First-principles data

Formula  Symmetry  System  Method  Result
Fe₂Sb₃  R-3c, rhombohedral  (0001) in-plane biaxial strain of +0.75%  GGA-PBEsol  mean density of states in a window of roughly ±0.2 eV centred on EF 0.754 states/eV per atom; near-EF spin polarization -25.51 %; maximum local spin moment 0.528 μB; MAE (positive for easy axis) 0.042 meV atom⁻¹; MAE density (easy axis if positive) 0.358 MJ/m³; orbital magnetic moment μL of the most magnetic species 0.028 μB
Ga₅BP₄Sb₂  Pmm2, orthorhombic  -  PET-OMat-S (machine-learned potential)  E_f -0.13 eV/atom